First-principles data

formula	symmetry	system	method	result
3C-silicon carbide	-	temperature: 300, carriers: electrons, doping: 19	r²SCAN	electron mobility μ_e at 300 K along the second-highest-mobility axis (AMSET) 2988 cm² V⁻¹ s⁻¹; ratio of POP to total scattering rate for electrons in the pristine crystal at T = 300 K 53 %; polar optical phonon scattering rate of electrons in the pure crystal at 300 K 1.1 per ps; electron mobility at n = 10¹⁹ cm⁻³ and 300 K (AMSET) 308 cm² V⁻¹ s⁻¹; electron conductivity σ_n at 300 K (10¹⁹ electrons/cm³, AMSET) 493 S/cm; AMSET-calculated best-axis power factor (PF) at 300 K, maximized over electron concentration 32.1 μW/(cm K²)
marcasite FeTe2	Pnnm	temperature: 300, carriers: electrons, doping: 19	r²SCAN	electron mobility μ_e at 300 K along the second-highest-mobility axis (AMSET) 56 cm² V⁻¹ s⁻¹; ratio of POP to total scattering rate for electrons in the pristine crystal at T = 300 K 93 %; polar optical phonon scattering rate of electrons in the pure crystal at 300 K 19.1 per ps; electron mobility at n = 10¹⁹ cm⁻³ and 300 K (AMSET) 36 cm² V⁻¹ s⁻¹; electron conductivity σ_n at 300 K (10¹⁹ electrons/cm³, AMSET) 57 S/cm; AMSET-calculated best-axis power factor (PF) at 300 K, maximized over electron concentration 35.2 μW/(cm K²)
MgZn4InAlO8	Pm, monoclinic	temperature: 300, carriers: electrons, doping: 19	r²SCAN	electron mobility μ_e at 300 K along the second-highest-mobility axis (AMSET) 157 cm² V⁻¹ s⁻¹; ratio of POP to total scattering rate for electrons in the pristine crystal at T = 300 K 95 %; polar optical phonon scattering rate of electrons in the pure crystal at 300 K 39.4 per ps; electron mobility at n = 10¹⁹ cm⁻³ and 300 K (AMSET) 94 cm² V⁻¹ s⁻¹; electron conductivity σ_n at 300 K (10¹⁹ electrons/cm³, AMSET) 151 S/cm; AMSET-calculated best-axis power factor (PF) at 300 K, maximized over electron concentration 3.3 μW/(cm K²)
CaSnN2	R-3m	temperature: 300, carriers: electrons, doping: 19	r²SCAN	electron mobility μ_e at 300 K along the second-highest-mobility axis (AMSET) 744 cm² V⁻¹ s⁻¹; ratio of POP to total scattering rate for electrons in the pristine crystal at T = 300 K 95 %; polar optical phonon scattering rate of electrons in the pure crystal at 300 K 10.9 per ps; electron mobility at n = 10¹⁹ cm⁻³ and 300 K (AMSET) 366 cm² V⁻¹ s⁻¹; electron conductivity σ_n at 300 K (10¹⁹ electrons/cm³, AMSET) 586 S/cm; zT_max (n-type, 300 K, assumed κ_lat) 0.16